H2S on unpassivated, bare Cu(111), coverage 1.14 × 10¹⁴ cm⁻², molecular state by vdW-DF2 => shortest adsorbate–surface S–Cu distance 2.75 angstrom